InSb:S (F-43m, N_S = 2.3×10²⁰ cm⁻³, 1.56% of Sb sites), periodic array of neutral dopants, at the undoped r2SCAN+rVV10 lattice, no spin-orbit coupling; LAK on r2SCAN geometries (remark: not checked against measurements); number of free electrons per dopant: 1
fluorinated ZnO(10-10) (wurtzite) with F at 11.9 per nm², C atom (in C5H7O2; bonded to O and 2 C; one of 2 alike) of reacted acetylacetone (enol) (split into C5H7O2 (on Zn) and H (on O)), coverage 0.75 per nm²; r2SCAN ΔSCF on r2SCAN+rVV10 geometries (remark: its lab check passed, but had no case like this; the surface is metastable, as it has a lower form; other products may be lower); core-level C 1s binding energy (from the vacuum level of the adsorbate-free surface, calibrated to one measured line): 293.10 eV
zircon-type ZrSiO4, nearest-neighbor V_O–Al_Si pair, in its lowest form at each charge; r²SCAN (remark: the supercell may bias an open shell's anisotropy; not checked against measurements); slope of the formation energy with tensile biaxial strain in the (001) plane (charge +2, Fermi level at the valence band top): -94 meV/%; slope of the formation energy with tensile strain under uniaxial stress along [100] (charge +2, Fermi level at the valence band top, minimum over orientations): -66 meV/%; slope of the formation energy with tensile strain under uniaxial stress along [100] (charge +2, Fermi level at the valence band top, maximum over orientations): -24 meV/%
Si0.5Ge0.5(100)-(2×1), with one H on each dimer atom, then modified (added O: 0.8 per nm²), recoil ejection of SiO from the surface, kick along the outward normal to the group SiO as a whole with ligands that it shared with its neighbours, which has 3 Si-Ge and 1 O-Si bonds to the surface and whose Si lies 2.83 Å below the highest atom, 1.22 nm² cell at 0 K, one trajectory after a recoil of 10.31 eV; r2SCAN molecular dynamics; force pulling the SiO back (at 87.3 fs): 0.18 eV/Å; force pulling the SiO back (at 105.3 fs): 0.30 eV/Å; force pulling the SiO back (at 123.3 fs): 0.22 eV/Å; force pulling the SiO back (at 142.8 fs): 0.02 eV/Å; force pulling the SiO back (at 162.3 fs): 0.03 eV/Å
I adatom on I-precovered (6.7 per nm²), Si-terminated Mo3Si(110), 1.35 nm² cell; rev-vdW-DF2; shortest bond from adsorbate I to surface Si: 2.72 Å
wurtzite gallium mononitride (space group P63mc, hexagonal), nearest-neighbor V_N–S_N pair, charge +1, spin 1/2, about C1 symmetry, nucleus: Ga with 4 N at 1.94 to 1.95 Å, 3.16 Å from the atom with the most spin; r2SCAN on HSE06 geometries (remark: the isotropic part lacks core polarization; in a test radical the isotropic part was over 25% off the all-electron value); isotropic ⁶⁹Ga hyperfine coupling a: 59.6 MHz; axial ⁶⁹Ga hyperfine coupling b (A∥ = a + 2b): 4.26 MHz
α-Al2O3 (0001) (hydroxylated, bridging OH: 15.3 nm⁻²), surface O atom (bonded to H and 2 Al, and to Hf of the adsorbate; donating 2 H bonds to O; 0.1 Å above the adsorbate-free surface's top heavy atom) beside the adsorbed product of the step O-H* + HfI4 → O-HfI3* + HI, coverage 0.73 per nm²; r2SCAN ΔSCF on r2SCAN+rVV10 geometries (remark: its lab check passed, but had no case like this; the product may have lower forms); core-level O 1s binding energy (from the vacuum level of the adsorbate-free surface, calibrated to one measured line): 535.98 eV; core-level O 1s binding-energy shift (relative to the substrate's own line): 1.74 eV; initial-state part of the O 1s shift (relative to the substrate's own line): 1.49 eV; final-state (screening) part of the O 1s shift (relative to the substrate's own line): 0.25 eV
amorphous InGaZnO_x (In/Ga/Zn molar ratio 1/3/6), In atom (bonded to 5 O at 2.00 to 2.31 Å), defect-free, quenched sample 8; r²SCAN (remark: such values missed their lab check, which had only other elements; a learned potential made the glass); quadrupole coupling C_Q of ¹¹⁵In: -378 MHz; field-gradient asymmetry η: 0.46